Relaxed structures from a DFT study of a Si vacancy near the interface of SiO2 on the polar faces of 4H-SiC (model 3)

They can include metastable forms and reference structures, such as a clean host or a free molecule. Learned potentials proposed many of the starting structures, and made any amorphous part.

A periodic cell (C91H8O62Si118, charge +2), relaxed in HSE06:
279
Lattice="11.0972 0 0 -0.4268 11.089 0 -0.2774 0.1456 26.3739" pbc="T T T"
C 4.11 4.474 0.623
C 3.267 7.463 0.605
C 8.025 0.77 0.69
C 5.019 1.506 0.724
C 7.126 3.745 0.696
C 5.499 9.624 0.7
C 0.029 0.039 0.769
C 1.948 2.165 0.776
C 10.122 2.995 0.754
C 1.148 5.202 0.774
C 9.289 5.945 0.815
C 6.303 6.687 0.783
C 0.324 8.149 0.813
C 8.504 8.96 0.826
C 2.4 10.393 0.849
Si 9.761 1.246 1.286
Si 6.73 2.008 1.313
Si 3.706 2.735 1.251
Si 8.838 4.221 1.333
Si 5.836 4.957 1.311
Si 2.862 5.722 1.28
Si 5 7.917 1.31
Si 4.177 10.861 1.288
Si 0.717 3.481 1.359
Si -0.113 6.433 1.387
Si 8.021 7.185 1.352
Si 2.021 8.636 1.38
Si 10.22 9.428 1.411
Si 7.167 10.162 1.371
Si 1.615 0.524 1.635
C 9.717 1.262 3.226
C 6.718 1.998 3.219
C 3.718 2.743 3.195
C 8.841 4.214 3.241
C 5.854 4.953 3.217
C 2.884 5.709 3.205
C 8.012 7.197 3.242
C 5.002 7.91 3.219
C 4.158 10.863 3.213
C 0.734 3.484 3.26
C -0.106 6.433 3.28
C 2.031 8.642 3.274
C 10.171 9.408 3.295
C 7.16 10.141 3.253
C 1.605 0.525 3.429
Si 6.291 0.271 3.834
Si 8.422 2.49 3.843
Si 5.435 3.232 3.827
Si 2.448 3.984 3.84
Si 7.57 5.46 3.834
Si 6.716 8.409 3.843
Si 3.335 1.026 3.887
Si 0.303 1.776 3.912
Si 10.544 4.714 3.885
Si 4.586 6.183 3.852
Si 1.606 6.92 3.881
Si 9.722 7.68 3.881
Si 3.734 9.139 3.86
Si 0.762 9.865 3.946
Si 8.874 10.632 3.872
C 6.288 0.253 5.75
C 2.449 3.98 5.75
C 7.577 5.475 5.733
C 6.717 8.405 5.741
C 3.325 1.025 5.779
C 0.311 1.774 5.796
C 8.409 2.497 5.79
C 5.45 3.228 5.776
C 10.53 4.715 5.807
C 4.609 6.167 5.776
C 1.612 6.92 5.781
C 9.722 7.684 5.777
C 3.734 9.135 5.76
C 0.761 9.884 5.825
C 8.863 10.634 5.77
Si 6.706 1.958 6.31
Si 7.157 10.115 6.349
Si 1.602 0.538 6.397
Si 9.71 1.269 6.373
Si 3.726 2.756 6.361
Si 0.738 3.499 6.394
Si 8.801 4.244 6.394
Si 5.92 4.951 6.385
Si 2.894 5.693 6.388
Si -0.101 6.448 6.392
Si 8.013 7.199 6.356
Si 5.016 7.905 6.367
Si 2.034 8.643 6.409
Si 10.145 9.405 6.407
Si 4.15 10.854 6.362
C 9.677 1.302 8.244
C 3.755 2.768 8.239
C 8.026 7.223 8.245
C 7.141 10.119 8.235
C 4.155 10.85 8.242
C 1.596 0.557 8.294
C 0.717 3.517 8.284
C 8.641 4.253 8.332
C 6.07 4.865 8.331
C 2.929 5.691 8.278
C -0.087 6.458 8.283
C 5.015 7.895 8.256
C 2.036 8.654 8.3
C 10.147 9.428 8.3
Si 8.017 0.717 8.829
Si 4.931 1.47 8.849
Si 10.982 0.062 8.935
Si 2.019 2.282 8.927
Si 10.081 3.018 8.905
Si 4.214 4.461 8.924
Si 1.196 5.23 8.925
Si 9.3 6.035 8.908
Si 6.351 6.748 8.892
Si 3.309 7.42 8.931
Si 8.458 8.927 8.923
Si 5.44 9.627 8.879
Si 2.435 10.386 8.917
C 7.272 4.214 8.982
Si 0.328 8.197 8.954
C 7.19 3.878 10.442
C 7.993 0.804 10.671
C 5.006 1.558 10.693
C 6.325 6.755 10.742
C 5.441 9.664 10.75
C 10.978 0.086 10.832
C 2.05 2.304 10.82
C 10.154 3.008 10.755
C 4.143 4.501 10.787
C 1.179 5.259 10.815
C 9.332 6.028 10.765
C 3.301 7.444 10.831
C 8.456 8.931 10.823
C 2.458 10.426 10.798
C 0.34 8.233 10.864
Si 6.73 2.079 11.164
Si 8.911 4.285 11.275
Si 5.859 5.03 11.27
Si 1.606 0.577 11.438
Si 9.668 1.315 11.417
Si 0.748 3.536 11.415
Si 5.018 7.942 11.392
Si 7.146 10.157 11.367
Si 4.177 10.904 11.372
Si 3.76 2.798 11.466
Si 2.87 5.722 11.489
Si -0.07 6.508 11.477
Si 8.029 7.19 11.453
Si 2.054 8.717 11.494
Si 10.152 9.46 11.521
C 6.728 2.074 12.968
C 8.901 4.291 13.082
C 5.871 5.017 13.07
C 7.144 10.152 13.225
C 4.203 10.927 13.241
C 1.607 0.619 13.308
C 9.603 1.332 13.324
C 0.708 3.547 13.28
C 5.034 7.912 13.251
C 3.804 2.804 13.425
C 2.874 5.702 13.433
C -0.053 6.519 13.385
C 8.032 7.141 13.36
C 2.089 8.758 13.411
C 10.156 9.492 13.466
Si 6.341 0.398 13.707
Si 0.238 1.825 13.83
Si 8.281 2.692 13.806
Si 5.656 3.336 13.837
Si 6.742 8.392 13.831
Si 3.363 1.05 13.909
Si 10.51 4.79 13.879
Si 7.539 5.294 13.855
Si 4.646 6.166 13.852
Si 3.863 9.199 13.945
Si 2.391 3.938 14.035
Si 1.664 7.034 14.041
Si 9.721 7.716 14.019
Si 8.778 10.695 13.983
Si 0.811 10.024 14.064
C 7.16 3.743 15.047
O 6.502 0.681 15.303
O 0.078 1.893 15.432
O 4.913 5.943 15.445
O 6.713 8.305 15.447
O 3.429 0.851 15.521
O 10.16 4.839 15.492
H 9.7 7.691 15.498
O 2.051 3.642 15.647
O 4.234 9.189 15.56
O 8.449 10.717 15.603
O 1.802 7.265 15.659
O 1.014 10.275 15.695
H 7.16 3.722 16.131
Si 7.105 11.177 16.414
Si 1.005 2.667 16.505
Si 5.549 8.79 16.467
Si 2.403 0.187 16.59
Si 4.736 6.067 17.05
Si 10.501 4.91 17.083
Si 1.878 6.784 17.213
O 6.263 10.034 17.209
O 1.704 1.47 17.308
O 7.911 1.251 17.438
O 0.595 5.896 17.405
O 3.193 5.893 17.423
O -0.002 3.458 17.481
O 5.217 7.567 17.46
O 5.528 4.89 17.787
O 2.718 10.546 17.802
O 9.336 5.521 18.02
O 1.841 7.839 18.427
Si 7.613 1.684 18.95
O 7.046 3.193 18.996
Si 5.736 4.117 19.197
O 10.526 7.65 19.421
Si 2.589 10.543 19.422
Si 9.625 6.288 19.453
O 4.474 3.191 19.605
O 6.545 0.689 19.663
Si 0.922 8.223 19.724
O 9.009 1.598 19.764
O 1.169 9.832 19.824
O 3.84 9.626 19.907
O 3.074 0.954 20.042
O 8.175 6.708 20
O 5.996 5.229 20.332
O 10.399 5.187 20.366
O 5.873 7.874 20.515
Si 3.857 2.196 20.74
Si 6.777 6.566 20.787
Si 4.778 8.947 21.036
O 1.369 7.631 21.173
Si 6.289 0.611 21.274
Si 9.068 1.671 21.372
O 5.041 1.559 21.642
O 2.94 3.065 21.739
O 5.588 10.174 21.734
O 9.455 3.157 21.812
Si 10.362 4.483 21.818
O 10.119 0.626 22.006
O 7.613 1.238 21.962
O 2.814 5.711 22.101
O 3.812 8.156 22.052
Si 2.48 7.284 22.298
O 0.711 4.156 22.425
O 7.122 6.386 22.363
Si 2.308 4.262 22.611
O 9.634 5.512 22.807
O 8.766 9.609 23.287
Si 8.249 5.98 23.434
Si 9.502 11.042 23.45
O 2.032 7.585 23.868
O -0.129 11.037 24.132
O 2.702 4.183 24.202
O 8.666 7.25 24.325
Si 8.076 8.717 24.441
O 9.02 0.795 24.482
O 7.731 4.917 24.512
O 5.261 4.085 24.644
O 6.469 8.615 24.559
O 7.157 2.419 24.691
O 3.967 9.089 24.717
O 5.944 11.096 24.704
O 4.085 6.382 24.793
Si 3.904 4.798 25.113
Si 3.174 7.708 25.056
Si 7.59 0.974 25.2
Si 6.749 3.862 25.205
Si 5.389 9.657 25.21
Si 0.817 0.39 25.578
O 1.36 1.958 25.752
O 8.559 9.396 25.823
O 1.733 10.542 25.82
H 4.747 1.638 25.999
H 9.882 3.166 26.031
H 0.819 5.339 26.05
H 9.045 6.105 26.099
H 6.042 6.831 26.062
H 0.043 8.297 26.089

A periodic cell (C91H8O62Si118, charge +1, net moment 1 μB), relaxed in HSE06:
279
Lattice="11.0972 0 0 -0.4268 11.089 0 -0.2774 0.1456 26.3739" pbc="T T T"
C 4.108 4.473 0.626
C 3.264 7.462 0.605
C 8.023 0.769 0.693
C 5.017 1.506 0.725
C 7.124 3.744 0.7
C 5.497 9.623 0.701
C 0.025 0.038 0.771
C 1.946 2.165 0.778
C 10.119 2.994 0.759
C 1.145 5.2 0.774
C 9.286 5.943 0.818
C 6.301 6.685 0.786
C 0.321 8.149 0.813
C 8.502 8.958 0.83
C 2.398 10.392 0.849
Si 9.759 1.246 1.296
Si 6.728 2.007 1.323
Si 3.705 2.733 1.259
Si 8.836 4.22 1.345
Si 5.835 4.956 1.322
Si 2.859 5.721 1.286
Si 4.999 7.915 1.317
Si 4.175 10.861 1.294
Si 0.715 3.48 1.365
Si -0.116 6.432 1.392
Si 8.019 7.183 1.361
Si 2.018 8.636 1.384
Si 10.218 9.426 1.418
Si 7.165 10.161 1.379
Si 1.613 0.523 1.639
C 9.714 1.26 3.229
C 6.716 1.997 3.221
C 3.717 2.742 3.196
C 8.839 4.211 3.247
C 5.852 4.95 3.221
C 2.882 5.708 3.204
C 8.009 7.194 3.247
C 5 7.91 3.218
C 4.156 10.862 3.214
C 0.733 3.483 3.26
C -0.108 6.433 3.279
C 2.029 8.642 3.273
C 10.169 9.407 3.297
C 7.157 10.14 3.255
C 1.603 0.524 3.429
Si 6.289 0.272 3.845
Si 5.435 3.229 3.842
Si 2.447 3.983 3.845
Si 3.333 1.026 3.893
Si 0.301 1.776 3.918
Si 8.417 2.489 3.86
Si 10.543 4.714 3.893
Si 7.567 5.456 3.852
Si 4.584 6.183 3.86
Si 1.604 6.919 3.885
Si 9.719 7.677 3.889
Si 6.714 8.406 3.851
Si 3.733 9.138 3.865
Si 8.872 10.631 3.879
Si 0.76 9.864 3.951
C 2.45 3.981 5.749
C 7.575 5.467 5.743
C 6.715 8.402 5.742
C 6.286 0.252 5.752
C 3.322 1.025 5.779
C 0.309 1.774 5.796
C 8.404 2.492 5.795
C 5.45 3.223 5.778
C 10.534 4.716 5.803
C 4.605 6.17 5.772
C 1.611 6.922 5.778
C 9.72 7.682 5.778
C 3.732 9.136 5.758
C 0.758 9.883 5.825
C 8.861 10.632 5.771
Si 1.6 0.538 6.402
Si 9.706 1.269 6.379
Si 6.701 1.954 6.353
Si 3.727 2.756 6.367
Si 0.739 3.501 6.398
Si 8.81 4.238 6.418
Si 5.91 4.95 6.409
Si 2.894 5.696 6.391
Si -0.101 6.449 6.401
Si 8.01 7.192 6.369
Si 5.014 7.906 6.375
Si 2.034 8.644 6.412
Si 10.142 9.402 6.412
Si 7.154 10.112 6.354
Si 4.15 10.854 6.367
C 9.678 1.298 8.246
C 3.752 2.767 8.239
C 8.025 7.224 8.247
C 7.14 10.118 8.236
C 4.152 10.855 8.242
C 1.594 0.558 8.294
C 0.722 3.518 8.281
C 8.691 4.278 8.326
C 6.041 4.912 8.324
C 2.927 5.695 8.276
C -0.08 6.471 8.285
C 5.014 7.911 8.258
C 2.036 8.66 8.299
C 10.146 9.427 8.301
Si 8.015 0.717 8.828
Si 4.941 1.475 8.842
Si 10.978 0.062 8.933
Si 2.021 2.285 8.923
Si 10.073 3.03 8.889
Si 4.23 4.469 8.906
Si 1.195 5.236 8.92
Si 9.298 6.008 8.893
Si 6.339 6.722 8.878
Si 3.314 7.424 8.926
Si 8.454 8.918 8.921
Si 5.436 9.629 8.877
Si 2.437 10.389 8.915
C 7.27 4.185 8.969
Si 0.33 8.196 8.95
C 7.186 3.854 10.474
C 7.99 0.796 10.67
C 5.006 1.55 10.691
C 10.146 3.013 10.748
C 6.327 6.754 10.739
C 5.44 9.662 10.749
C 10.978 0.087 10.83
C 2.048 2.305 10.816
C 4.154 4.502 10.779
C 1.181 5.259 10.81
C 9.332 6.027 10.763
C 3.302 7.444 10.828
C 8.457 8.931 10.822
C 2.457 10.424 10.797
C 0.341 8.233 10.862
Si 6.734 2.094 11.155
Si 8.887 4.29 11.27
Si 5.885 5.023 11.264
Si 1.606 0.578 11.431
Si 9.664 1.319 11.404
Si 3.765 2.799 11.45
Si 0.74 3.536 11.403
Si 8.029 7.186 11.439
Si 5.024 7.936 11.384
Si 7.146 10.157 11.36
Si 4.178 10.905 11.366
Si 2.877 5.716 11.475
Si -0.076 6.504 11.466
Si 2.055 8.714 11.488
Si 10.151 9.459 11.513
C 6.726 2.065 12.971
C 8.905 4.291 13.087
C 5.87 5.018 13.074
C 5.034 7.91 13.248
C 7.143 10.15 13.224
C 4.202 10.923 13.239
C 1.607 0.617 13.304
C 9.602 1.331 13.318
C 0.708 3.546 13.274
C 3.805 2.803 13.418
C 2.874 5.7 13.427
C -0.053 6.518 13.378
C 8.032 7.139 13.355
C 2.089 8.754 13.411
C 10.157 9.491 13.463
Si 6.34 0.396 13.702
Si 0.236 1.824 13.819
Si 8.279 2.691 13.799
Si 5.658 3.333 13.829
Si 4.647 6.164 13.843
Si 6.744 8.389 13.823
Si 3.365 1.05 13.899
Si 10.511 4.79 13.87
Si 7.539 5.292 13.851
Si 3.864 9.197 13.938
Si 2.392 3.936 14.022
Si 1.662 7.028 14.031
Si 9.721 7.714 14.009
Si 8.778 10.694 13.974
Si 0.811 10.022 14.055
C 7.16 3.74 15.048
O 6.492 0.664 15.307
O 0.08 1.891 15.426
O 4.9 5.95 15.445
O 6.714 8.303 15.443
O 3.428 0.854 15.516
O 10.181 4.847 15.493
H 9.704 7.689 15.489
O 2.053 3.643 15.642
O 4.232 9.184 15.56
O 8.452 10.716 15.599
O 1.792 7.248 15.658
O 1.015 10.272 15.692
H 7.16 3.717 16.131
Si 7.105 11.168 16.405
Si 1.009 2.667 16.493
Si 5.55 8.787 16.459
Si 2.403 0.188 16.578
Si 4.734 6.071 17.044
Si 10.511 4.908 17.08
Si 1.877 6.781 17.209
O 6.269 10.025 17.212
O 1.704 1.47 17.303
O 7.91 1.241 17.436
O 0.6 5.892 17.436
O 3.195 5.898 17.437
O 0.004 3.455 17.479
O 5.221 7.567 17.462
O 5.526 4.891 17.785
O 2.716 10.55 17.798
O 9.341 5.515 18.019
O 1.839 7.848 18.419
Si 7.612 1.679 18.944
O 7.045 3.189 18.993
Si 5.737 4.117 19.19
Si 9.629 6.285 19.447
O 10.527 7.651 19.424
Si 2.589 10.544 19.415
O 4.475 3.191 19.605
O 6.541 0.69 19.663
Si 0.925 8.223 19.719
O 9.005 1.594 19.764
O 1.171 9.834 19.825
O 3.84 9.628 19.904
O 3.073 0.954 20.041
O 8.179 6.707 19.996
O 6 5.226 20.329
O 10.401 5.188 20.368
O 5.876 7.873 20.512
Si 3.856 2.197 20.738
Si 6.781 6.564 20.782
Si 4.779 8.947 21.031
O 1.373 7.631 21.169
Si 6.287 0.612 21.273
Si 9.066 1.668 21.371
O 5.037 1.557 21.642
O 2.938 3.066 21.737
O 5.589 10.174 21.73
O 9.459 3.154 21.809
Si 10.363 4.482 21.819
O 10.112 0.621 22.007
O 7.608 1.242 21.961
O 3.815 8.154 22.047
O 2.814 5.71 22.1
Si 2.482 7.285 22.298
O 0.711 4.157 22.426
O 7.123 6.385 22.358
Si 2.309 4.262 22.613
O 9.631 5.508 22.808
O 8.764 9.607 23.289
Si 8.245 5.976 23.435
Si 9.497 11.041 23.456
O 2.033 7.587 23.865
O -0.133 11.04 24.134
O 2.704 4.182 24.202
O 8.662 7.249 24.321
Si 8.071 8.716 24.445
O 9.013 0.796 24.481
O 7.725 4.912 24.508
O 5.259 4.085 24.645
O 6.464 8.614 24.555
O 7.152 2.417 24.693
O 3.967 9.087 24.716
O 5.942 11.094 24.705
O 4.08 6.38 24.79
Si 3.903 4.797 25.121
Si 3.172 7.707 25.061
Si 7.585 0.974 25.209
Si 6.747 3.86 25.214
Si 5.386 9.656 25.216
Si 0.813 0.39 25.585
O 1.358 1.958 25.752
O 8.553 9.393 25.825
O 1.73 10.542 25.819
H 4.747 1.639 26.001
H 9.876 3.166 26.035
H 0.815 5.337 26.05
H 9.041 6.1 26.102
H 6.041 6.827 26.065
H 0.04 8.297 26.09

A periodic cell (C91H8O62Si118, charge +1, net moment 1 μB), relaxed in HSE06:
279
Lattice="11.0972 0 0 -0.4268 11.089 0 -0.2774 0.1456 26.3739" pbc="T T T"
C 4.109 4.474 0.626
C 3.265 7.462 0.605
C 8.023 0.769 0.693
C 5.018 1.506 0.726
C 7.125 3.744 0.7
C 5.498 9.623 0.701
C 0.026 0.038 0.77
C 1.946 2.165 0.778
C 10.12 2.994 0.759
C 1.146 5.201 0.775
C 9.287 5.943 0.818
C 6.302 6.685 0.786
C 0.321 8.149 0.813
C 8.502 8.958 0.83
C 2.398 10.392 0.849
Si 9.759 1.246 1.296
Si 6.728 2.007 1.323
Si 3.705 2.733 1.259
Si 8.836 4.22 1.345
Si 5.835 4.956 1.323
Si 2.859 5.721 1.286
Si 5 7.915 1.316
Si 4.176 10.861 1.294
Si 0.715 3.481 1.365
Si -0.115 6.432 1.392
Si 8.02 7.183 1.361
Si 2.019 8.636 1.384
Si 10.219 9.426 1.418
Si 7.165 10.161 1.379
Si 1.613 0.524 1.638
C 9.714 1.26 3.229
C 6.716 1.997 3.221
C 3.717 2.742 3.196
C 8.84 4.211 3.247
C 5.853 4.95 3.222
C 2.882 5.708 3.204
C 8.01 7.194 3.246
C 5 7.91 3.218
C 4.157 10.862 3.213
C 0.733 3.483 3.26
C -0.107 6.433 3.279
C 2.029 8.642 3.273
C 10.169 9.407 3.297
C 7.157 10.14 3.255
C 1.603 0.524 3.429
Si 6.29 0.271 3.845
Si 5.435 3.229 3.842
Si 2.447 3.983 3.845
Si 3.334 1.026 3.892
Si 0.301 1.776 3.918
Si 8.418 2.489 3.86
Si 10.543 4.713 3.893
Si 7.568 5.456 3.852
Si 4.584 6.183 3.859
Si 1.604 6.919 3.885
Si 9.72 7.677 3.889
Si 6.714 8.406 3.851
Si 3.733 9.138 3.864
Si 8.872 10.631 3.879
Si 0.76 9.864 3.951
C 2.45 3.981 5.748
C 7.575 5.466 5.743
C 6.716 8.402 5.742
C 6.287 0.252 5.752
C 3.323 1.025 5.778
C 0.309 1.774 5.796
C 8.405 2.492 5.795
C 5.451 3.223 5.778
C 10.535 4.716 5.803
C 4.606 6.17 5.772
C 1.611 6.922 5.778
C 9.72 7.682 5.778
C 3.732 9.136 5.758
C 0.759 9.883 5.825
C 8.861 10.632 5.771
Si 1.601 0.538 6.401
Si 9.707 1.269 6.379
Si 6.702 1.954 6.354
Si 3.727 2.756 6.366
Si 0.739 3.501 6.397
Si 8.81 4.238 6.418
Si 5.91 4.95 6.409
Si 2.894 5.696 6.39
Si -0.101 6.449 6.401
Si 8.011 7.191 6.369
Si 5.014 7.906 6.375
Si 2.034 8.644 6.412
Si 10.142 9.402 6.412
Si 7.154 10.112 6.354
Si 4.15 10.854 6.366
C 9.679 1.298 8.245
C 3.753 2.767 8.239
C 8.025 7.224 8.247
C 7.141 10.119 8.236
C 4.152 10.856 8.242
C 1.595 0.558 8.293
C 0.723 3.519 8.281
C 8.691 4.279 8.327
C 6.042 4.912 8.324
C 2.928 5.696 8.276
C -0.08 6.471 8.285
C 5.014 7.912 8.257
C 2.037 8.661 8.299
C 10.146 9.428 8.301
Si 8.016 0.717 8.828
Si 4.941 1.475 8.841
Si 10.978 0.062 8.933
Si 2.022 2.285 8.923
Si 10.073 3.03 8.889
Si 4.23 4.469 8.906
Si 1.196 5.237 8.919
Si 9.298 6.009 8.893
Si 6.339 6.723 8.878
Si 3.314 7.425 8.926
Si 0.331 8.197 8.95
Si 8.455 8.918 8.921
Si 5.437 9.63 8.877
Si 2.437 10.39 8.915
C 7.271 4.187 8.97
C 7.186 3.855 10.475
C 7.99 0.796 10.67
C 5.006 1.551 10.69
C 10.146 3.013 10.748
C 6.328 6.754 10.739
C 5.44 9.663 10.749
C 10.979 0.087 10.829
C 2.049 2.305 10.816
C 4.154 4.502 10.779
C 1.182 5.259 10.81
C 9.332 6.027 10.763
C 3.302 7.445 10.827
C 8.458 8.931 10.822
C 2.457 10.424 10.797
C 0.342 8.233 10.862
Si 6.734 2.094 11.155
Si 8.888 4.29 11.271
Si 5.885 5.023 11.264
Si 1.607 0.578 11.431
Si 9.665 1.32 11.404
Si 3.766 2.8 11.45
Si 0.74 3.536 11.403
Si 8.03 7.186 11.439
Si 5.025 7.937 11.384
Si 7.147 10.157 11.36
Si 4.179 10.906 11.366
Si 2.877 5.717 11.475
Si -0.075 6.504 11.466
Si 2.055 8.715 11.487
Si 10.152 9.459 11.513
C 6.727 2.065 12.971
C 8.905 4.291 13.087
C 5.87 5.018 13.074
C 5.034 7.911 13.248
C 7.144 10.15 13.224
C 4.203 10.924 13.239
C 1.608 0.617 13.304
C 9.603 1.331 13.318
C 0.709 3.546 13.274
C 3.805 2.803 13.417
C 2.875 5.701 13.426
C -0.053 6.518 13.379
C 8.033 7.14 13.356
C 2.09 8.755 13.41
C 10.157 9.491 13.463
Si 6.341 0.397 13.703
Si 0.237 1.825 13.82
Si 8.28 2.691 13.8
Si 5.658 3.333 13.829
Si 4.647 6.164 13.843
Si 6.744 8.389 13.823
Si 3.366 1.05 13.899
Si 10.511 4.789 13.871
Si 7.54 5.292 13.852
Si 3.864 9.197 13.938
Si 2.393 3.937 14.021
Si 1.664 7.029 14.031
Si 9.721 7.714 14.009
Si 8.778 10.694 13.974
Si 0.812 10.023 14.055
C 7.16 3.74 15.047
O 6.492 0.665 15.307
O 0.082 1.893 15.427
O 4.899 5.949 15.445
O 6.713 8.302 15.443
O 3.43 0.854 15.515
O 10.179 4.844 15.493
H 9.704 7.69 15.49
O 2.055 3.644 15.641
O 4.232 9.185 15.56
O 8.452 10.716 15.599
O 1.799 7.252 15.657
O 1.016 10.273 15.692
H 7.16 3.716 16.131
Si 7.105 11.167 16.406
Si 1.012 2.668 16.493
Si 5.55 8.787 16.459
Si 2.404 0.188 16.578
Si 4.732 6.07 17.045
Si 10.511 4.909 17.079
Si 1.878 6.783 17.208
O 6.269 10.025 17.211
O 1.707 1.471 17.303
O 7.91 1.24 17.437
O 0.595 5.901 17.429
O 3.193 5.896 17.437
O 0.011 3.459 17.481
O 5.219 7.567 17.462
O 5.525 4.891 17.786
O 2.717 10.551 17.798
O 9.341 5.512 18.022
O 1.842 7.847 18.42
Si 7.611 1.679 18.944
O 7.044 3.189 18.993
Si 5.736 4.117 19.19
Si 9.63 6.285 19.448
O 10.528 7.65 19.424
Si 2.589 10.544 19.415
O 4.475 3.191 19.607
O 6.541 0.689 19.663
Si 0.926 8.223 19.719
O 9.005 1.594 19.764
O 1.171 9.833 19.825
O 3.84 9.627 19.905
O 3.074 0.953 20.042
O 8.18 6.706 19.997
O 6 5.226 20.329
O 10.402 5.188 20.37
O 5.877 7.873 20.512
Si 3.856 2.196 20.739
Si 6.782 6.564 20.782
Si 4.78 8.946 21.031
O 1.374 7.632 21.17
Si 6.287 0.611 21.273
Si 9.066 1.667 21.372
O 5.038 1.557 21.643
O 2.938 3.064 21.738
O 5.589 10.173 21.731
O 9.459 3.153 21.809
Si 10.363 4.481 21.82
O 10.113 0.621 22.007
O 7.609 1.241 21.961
O 3.817 8.153 22.047
O 2.813 5.709 22.1
Si 2.483 7.284 22.298
O 0.711 4.155 22.428
O 7.124 6.384 22.358
Si 2.309 4.261 22.614
O 9.631 5.506 22.81
O 8.764 9.607 23.289
Si 8.245 5.976 23.435
Si 9.498 11.042 23.456
O 2.034 7.587 23.865
O -0.133 11.04 24.134
O 2.704 4.182 24.203
O 8.664 7.25 24.319
Si 8.071 8.716 24.444
O 9.014 0.796 24.48
O 7.724 4.914 24.51
O 5.259 4.084 24.646
O 6.465 8.614 24.555
O 7.154 2.418 24.693
O 3.968 9.086 24.715
O 5.943 11.094 24.705
O 4.08 6.379 24.79
Si 3.904 4.797 25.122
Si 3.173 7.707 25.061
Si 7.586 0.974 25.209
Si 6.747 3.861 25.215
Si 5.387 9.656 25.216
Si 0.813 0.389 25.585
O 1.357 1.958 25.752
O 8.553 9.392 25.825
O 1.73 10.542 25.819
H 4.747 1.639 26.001
H 9.878 3.166 26.035
H 0.816 5.337 26.051
H 9.041 6.1 26.102
H 6.041 6.827 26.065
H 0.04 8.297 26.09
